Within r²SCAN+rVV10, the band of the antisymmetric deformation of CH3 bonded to N (2 modes per cell) at the reacting site after the step O-H* + (O)2Hf(NEtMe)2* → (O)3Hf(NEtMe)* + HNEtMe (earlier: Hf(NEtMe)4 binds at O-H and loses NEtMe as HNEtMe, then the grafted group loses NEtMe as HNEtMe to another O-H) on amorphous SiO2 surface carrying 4.1 × 10¹⁴ OH/cm² (1.5 nm² cell) (remark: such values missed their lab check in r2SCAN+rVV10; one small patch, and a learned potential made the glass; the product may have lower forms) is found to have a harmonic wavenumber of the band's lowest mode of 1470 cm-1 and a harmonic wavenumber of the band's highest mode of 1501 cm-1.